Computed values

When the reaction W(CH3)6(g) + 12 N2O(g) → W(s) + 6 CO2(g) + 9 H2(g) + 12 N2(g) is calculated with CCSD(T) with measured sublimation enthalpies, the 298 K reaction enthalpy is -37.74 eV.